Within LAK on r²SCAN geometries, an In atom (neighbours O at 2.06, 2.10, 2.13, 2.18 and 2.29 Å; H at 2.18 Å; nearest metal Zn at 3.16 Å; 2.18 Å from the defect) at interstitial H (charge 0; as H on metal; nearest metals Zn at 1.7 Å, In at 2.2 Å, Zn at 2.5 Å, Ga at 2.8 Å and In at 3.1 Å) in InGaZnO4 (amorphous, low density, 5.24 g/cm³) (remark: a learned potential made the glass; the structure isn't a minimum in HSE06; this form is never the stable one in HSE06) is found to have a s-projected atomic spin population (PAW sphere) of -0.004 electrons, a p-projected spin density integrated over the atomic PAW sphere of -0.002 electrons and a d component of the site-projected spin magnetisation (PAW sphere) of 0.008 electrons.